DFT results

HSE06 on r2SCAN geometries predicts that a Ga atom (bonded to 4 O at 1.81 to 1.87 Å) in amorphous oxide of Ga and Zn in the atomic ratio 1:1 (quenched structure 7, no defects) (remark: such values missed their lab check; a learned potential made the glass) has a quadrupole coupling C_Q of ⁷¹Ga of 17.4 MHz.

r²SCAN predicts that a single Ru interstitial in amorphous sp² BN (total charge 0, sample mean over the set of cells) (remark: the glass is a bond-switching model) has a Bader charge of Ru (at the transition state of migration) of 0.54 e, a net spin moment (at the transition state of migration) of 1.3 μB, a distance from Ru to its nearest atom (at the transition state of migration) of 2.05 Å and a strain energy of the glass (at the transition state of migration) of 0.57 eV.

r2SCAN+rVV10 predicts that a surface Ru atom (bonded to 6 Al and 4 Ru, and to Ru of the adsorbate; level with the adsorbate-free surface's top heavy atom) beside intact adsorbed RuCp2 on bare RuAl (110) substrate (areal coverage of 1.00 per square nanometer) (remark: partly dissociated, with a bond stretched by over 18%; at best metastable, as a reacted form is lower) has a shortest bond length Ru-Al of 2.55 Å, a longest bond length Ru-Al of 2.66 Å, a shortest bond length Ru-Ru of 2.85 Å, a longest bond length Ru-Ru of 3.11 Å and a bond length Ru-Ru (to the adsorbate) of 2.44 Å.

r2SCAN + T-matrix and Boltzmann transport gives a Co-on-Zn substitution in rhombohedral ZnInGaO4 (indium gallium zinc oxide) [R3m, rhombohedral] (ordered configuration, +1 charge state, 4 unpaired spins, carrier scattering excluded, defect density 1e20 cm⁻³) (remark: this method missed its lab check on dopants that give free carriers; leaves out scattering by the defect's spin or reorientation; the change in the bonds probably reaches beyond the atoms calculated; the real, disordered material conducts heat much less well) a mean phonon-defect scattering rate from the mass change alone (0.5 THz) of 5.2e-05 ns⁻¹, a mean phonon-defect scattering rate from the mass change alone (1 THz) of 0.00092 ns⁻¹, a mean phonon-defect scattering rate from the mass change alone (1.5 THz) of 0.0056 ns⁻¹, a mean phonon-defect scattering rate from the mass change alone (2 THz) of 0.022 ns⁻¹, a mean phonon-defect scattering rate from the mass change alone (3 THz) of 0.29 ns⁻¹ and a mean phonon-defect scattering rate from the mass change alone (4 THz) of 1.2 ns⁻¹.

r²SCAN gives a Zn atom (bonded to 4 O; 3.73 Å from the defect) at interstitial H (charge +1; as a hydroxyl; nearest metals Ga at 2.4 Å, Ga at 2.5 Å, Ga at 2.5 Å, Zn at 2.6 Å and In at 3.1 Å) in amorphous 1:3:2 indium-gallium-zinc oxide (remark: such values missed their lab check; a learned potential made the glass) a quadrupole coupling C_Q of ⁶⁷Zn of -21.9 MHz and a field-gradient asymmetry η of 0.83.

DD-RSH-CAM predicts that Bi on Al's site in luzonite Ga3AlAs4 [P-43m] (an ordered alloy) has a highest stable charge of 2 e and a lowest stable charge of 0.00 e.

ωB97M-V//ωB97X-D3(BJ) predicts that the gas-phase dissociative electron attachment e⁻ + Co(C2Me2)(CO)2(NO) → Co(C2Me2)(CO)2⁻ + NO (C2Me2: 2-butyne) (remark: not checked against measurements; the double hybrid and the other functionals disagree; spin-contaminated) has a thermochemical threshold energy at 0 K of -0.38 eV.

ωB97X-D3(BJ) predicts that the transition state of the gas-phase protolysis PtF6 + HCOOH → Pt(HCOO)F5 + HF (triplet path) has a magnitude of the imaginary frequency of 159 cm-1, a total Hirshfeld charge on the first reactant's atoms of -0.32 e and a net spin population on the first reactant's atoms of 1.00.

PBEsol on HSE06 geometries predicts that a vacancy on the O sublattice neighboring a vacancy on the O sublattice in θ-alumina [C2/m, monoclinic] (charge +1, spin 1/2, on the O site with 3 Al at a mean 1.83 Å and the O site with 3 Al at a mean 1.79 Å, about C1 symmetry, nucleus: O with 3 Al at 1.76 to 1.88 Å, 1.78 Å from the atom with the most spin) (remark: this charge is never the stable one) has an isotropic ¹⁷O hyperfine coupling a of -10.1 MHz, an axial ¹⁷O hyperfine coupling b (A∥ = a + 2b) of -4.06 MHz, a quadrupole coupling eQVzz/h of ¹⁷O of 3.90 MHz and a net spin on the atom (in its Voronoi cell) of 0.029 electrons.

r2SCAN with a full core hole predicts that an O atom (neighbours Ga at 1.88 Å (which has 4 O), In at 2.12 Å (5 O), In at 2.24 Å (6 O), In at 2.65 Å (6 O)) in amorphous In-Ga-Zn oxide (In:Ga:Zn = 2:1:1) (defect-free, quenched sample 6, 1 eV broadening, energy scale calibrated to ZnO's measured peak) (remark: such values missed their lab check; a learned potential made the glass) has an onset of the O K-edge absorption (where the cross-section reaches 0.25 Mb) of 531.65 eV, a centroid of the O K-edge absorption (over 528 to 548 eV) of 538.39 eV, a peak energy of the O K-edge absorption (1st of 4 peaks) of 534.3 eV, a peak energy of the O K-edge absorption (2nd of 4 peaks) of 538.1 eV, a peak energy of the O K-edge absorption (3rd of 4 peaks) of 543.5 eV and a peak energy of the O K-edge absorption (4th of 4 peaks) of 546.7 eV.

ωB97X-D3(BJ) gives gaseous TiCl3(dmp)⁻ (doublet, anion of: trichloro(3-dimethylaminopropyl)titanium) a Hirshfeld charge on the Ti atom of 0.27 e, a least positive Hirshfeld charge on one Cl atom of -0.37 e, a most positive Hirshfeld charge on one Cl atom of -0.33 e, a Hirshfeld charge on the 3-dimethylaminopropyl ligand of -0.23 e, a Hirshfeld spin population on the Ti atom of 0.91 and a lowest Hirshfeld spin population on one Cl atom of 0.02.

RPBE on rescaled r2SCAN geometries gives I trapped at a vacancy of Si in CoSi [P213] (I next to 7 Co and 6 Si) (remark: not checked against measurements; the small cell strains the interstitial, raising its energy) a binding energy of interstitial I to the vacancy (positive if they attract, without zero-point energy) of 7.52 eV and a binding energy of interstitial I to the vacancy (positive if they attract, with zero-point energy from r2SCAN) of 7.52 eV.

LAK on r2SCAN geometries gives an O atom (bonded to 3 Ga; 2.91 Å from the defect) at an O vacancy (charge +2; the missing O was bonded to 3 Ga and 1 Zn; nearest metals Zn at 2.3 Å, Ga at 2.4 Å, Ga at 2.5 Å, Ga at 2.6 Å and Ga at 3.2 Å) in amorphous oxide of Ga and Zn in the atomic ratio 5:1 (remark: such values missed their lab check; a learned potential made the glass; includes a lasting rearrangement of the glass) a quadrupole coupling C_Q of ¹⁷O of 3.91 MHz.

PBEsol on r2SCAN+rVV10 geometries gives the Mo/o-HfO2/Mo stack in short circuit ((001)-oriented Pca2_1 film, (110)-oriented metal) (8 cation planes thick, bcc Mo strained to fit the film, abrupt single-domain model, polarization counted from cubic fluorite, with 1/2 O added and 1/2 H added for each outermost cation at its top interface, polarized away from the top interface) (remark: not checked against measurements; includes any change in the interface's reconstruction) an energy change from the stoichiometric interface (relative to O2 and H2 at 0 K, uncorrected) of -4.44 eV per OH added.

r2SCAN with HSE06 band edges gives a Bi-on-Al substitution in alpha-aluminum fluoride a lowest stable charge of -2 e.

B3LYP-D4/C-PCM with no outer waters predicts that [Mn(C4H4O6)(H2O)4]+ (solvent: water) (octahedral, quintet, ligand bound by 1 alcohol O and 1 carboxyl O, protonated at alcohol O and carboxyl O; ligand, in any protonation state: L-tartrate) has a highest harmonic wavenumber of 3829 cm-1.

RPBE//rev-vdW-DF2 gives the reaction Al(acac)I2* → AlI2* + acac* on Al/Cu-terminated η2-CuAl(001) (axes b < c < a) (acac: acetylacetonate) an activation barrier from the adsorbed reactant of 0.31 eV and an energy of the transition state relative to the gas-phase reactant of -0.09 eV.

r²SCAN gives a Zn atom (bonded to 4 O; 2.67 Å from the defect) at interstitial H (charge +1; as a hydroxyl; nearest metals In at 2.3 Å, In at 2.5 Å, In at 2.6 Å, Zn at 2.7 Å and In at 2.8 Å) in amorphous In-Ga-Zn oxide (In:Ga:Zn = 3:2:1) (remark: not checked against measurements; a learned potential made the glass; without the cell's charged background, about 0.2 eV higher per unit of positive charge; with the core hole its sign may differ) an initial-state Zn 1s binding-energy shift (relative to its element's mean in the defect-free film) of 0.29 eV and an initial-state Zn 1s binding-energy shift (relative to the same atom without the defect) of 0.07 eV.

ωB97X-D3(BJ) gives gaseous Ti(CH3O)2F2 a dipole moment of 4.18 D.

DD-r2SCAN predicts that a Zr-on-Si substitution neighboring interstitial O in alpha-quartz silica [P3_221, trigonal] (net magnetization 1 μB (q = -1), 0 μB (q = -2), metastable geometry for q = -2) has a mass-weighted displacement ΔQ between the charge states (-1/-2) of 12.38 amu^½ Å and a largest displacement of an atom between the charge states (-1/-2) of 2.13 Å.

B3LYP-D4/C-PCM with no outer waters gives [Co(C2H4NO2)2(H2O)2]+ (solvent: water) (octahedral, singlet, ligand bound by 2 amine N and 2 carboxyl O; ligand, in any protonation state: glycinate) a bond length from Co to the ligand's carboxyl O of 1.872 Å, a bond length from Co to the ligand's amine N of 1.950 Å and a bond length from Co to water of 1.966 Å.

rev-vdW-DF2 gives an ordered monolayer of the carboxylic acid C5H10O2 (R-COOH → RCOO* + ½ H2, R = butyl) on bare Ir(111) (3.93 molecules per nm², 1 per cell) (remark: this kind of calculation missed its lab check; such tilts were far too large) a tilt of the tails from the surface normal of 53 degrees.

RPBE on r2SCAN geometries gives Rh diffusing by the vacancy mechanism in cubic ZrN (zirconium nitride) [Fm-3m, cubic] (N-substitutional, in a pair with V_N, rich limits at Δμi = 0 or zero vacancy formation energy, whichever is reached first, without other compounds) (remark: the same calculation in r2SCAN missed its lab check; diffusion in real samples may be far faster) an activation energy of diffusion with equilibrium vacancies (Zr-rich) of 3.02 eV and an activation energy of diffusion with equilibrium vacancies (N-rich) of 4.99 eV.

DD-PBE0 on HSE06 geometries gives a La-on-Hf substitution neighboring a Ti-on-Hf substitution in HfZrO4 (HZO) [Pc, monoclinic] (polar orthorhombic phase, Hf and Zr in alternate (001) planes, charge 0, spin 1/2, about C1 symmetry, nucleus: La with 8 O at 2.21 to 3.00 Å, part of the defect, 4.7 Å from the atom with the most spin) (remark: hardly checked against measurements for such a metal; a lower, rearranged state exists; the isotropic part lacks core polarization) an isotropic ¹³⁹La hyperfine coupling a of 22.6 MHz and an axial ¹³⁹La hyperfine coupling b (A∥ = a + 2b) of 11.0 MHz.

TASK gives H_i near the Si3N4/GaN(1-100) interface (0.8 Å from interface 2 in a-Si3N4, bonded to 1 N for q = +1 and to 1 Ga + 1 Si for q = -1) (remark: one site in one model; one charge is only metastable; the same calculation in HSE06 missed its lab check) a transition level above valence band of GaN (+1/0) of 4.85 eV and a transition level above valence band of GaN (0/-1) of 1.04 eV.

LC-ωPBE-D3(BJ)/SMD//B3LYP-D4 gives Al-N bond breaking by acid hydrolysis (H3O⁺, aqueous) in the Al(OH)2(H2O)-NH2 cluster model of AlN (hydrolytic pathway, 1 M etchant, 3 added explicit waters) (remark: this method missed its lab check; includes the metal's uptake of water; the metal may hold too few waters) a Gibbs energy of the reactant complex relative to the separated reactants (25 °C) of -3.2 kJ/mol, a Gibbs energy of the transition state relative to the separated reactants (Al-N breaks and H transfer, 25 °C) of 37.6 kJ/mol and a Gibbs energy of the product complex relative to the separated reactants (25 °C) of -21.5 kJ/mol.

ωB97X-D3(BJ) gives the gas-phase protolysis VOCl3 + (CH3)3CNH2 → VO((CH3)3CNH)Cl2 + HCl a V-N distance (new bond in the first product) of 1.78 Å, a V-N Mayer bond order (new bond in the first product) of 1.27, a Hirshfeld charge on the V in the first product of 0.46 e, a H-Cl distance (new bond in the second product) of 1.28 Å and a H-Cl Mayer bond order (new bond in the second product) of 0.99.

ωB97M-V/SMD//B3LYP-D4 gives the second intermediate in the aqueous cleavage of the Si-N bond of SiF3-NHSiH3 (a cluster model of silicon nitride) by HF2⁻ (2 further explicit waters, etchant at 1 mol/L, associative path; at this point: adduct) a Si-N Wiberg bond order (bond to the leaving group) of 0.59, an intrinsic atomic orbital charge on the central Si of 2.04 e and an intrinsic atomic orbital charge on the leaving N of -1.04 e.

ωB97X-D3(BJ) predicts that the gas-phase ligand exchange Ni(EtCp)2 + Al(CH3)3 → Ni(EtCp)(CH3) + Al(EtCp)(CH3)2 has a transition-state entropy at 298 K and 1 bar (relative to the separated reactants, triplet path, step 1 of 2) of -199.6 J/(mol K) and a zero-point contribution to the transition-state enthalpy (relative to the separated reactants, triplet path, step 1 of 2) of 5.7 kJ/mol.

LAK on r2SCAN geometries gives a Ga atom (bonded to 4 O; 3.86 Å from the defect) at interstitial H (charge -1; as a hydroxyl; nearest metals Ga at 2.5 Å, Ga at 2.5 Å, Ga at 2.7 Å, Ga at 2.9 Å and Ga at 3.1 Å) in amorphous Ga2O3 (a-Ga2O3) (remark: such values missed their lab check; a learned potential made the glass; metals trap two of the electrons; the sign means little, as η is near 1) a quadrupole coupling C_Q of ⁷¹Ga of 15.7 MHz.

rev-vdW-DF2 predicts that an antiparallel bilayer of CdI2-type ZnBr2 on ZrSe2 sliding from AbC AcB to AbC BaC stacking (stacking listed bottom to top, anions in uppercase, layers strained to a common in-plane lattice constant) (remark: not checked against measurements; sensitive to the choice of valence shells) has an interlayer binding energy (in AbC AcB stacking) of 16.14 meV/Å², a sliding barrier (out of AbC AcB stacking) of 18.52 meV per unit cell, a sliding barrier per area (out of AbC AcB stacking) of 1.514 meV/Å², a sliding barrier (out of AbC BaC stacking) of 7.40 meV per unit cell and a peak interlayer shear stress (out of AbC AcB stacking) of 315 MPa.

transition-state theory on r2SCAN+rVV10 with PBEsol's prefactor gives Ru/Ti(2 ML)/Ta(110) (single adatom, pseudomorphic film) (remark: not checked against measurements; the program warned about an electronic state; the added element's arrangement is assumed; the prefactor is assumed, and may be tenfold off) a rate per path of exchange with a surface atom (25 °C) of 2.4e-06 s⁻¹, a rate per path of exchange with a surface atom (100 °C) of 0.011 s⁻¹, a rate per path of exchange with a surface atom (250 °C) of 150 s⁻¹ and a rate per path of exchange with a surface atom (400 °C) of 31000 s⁻¹.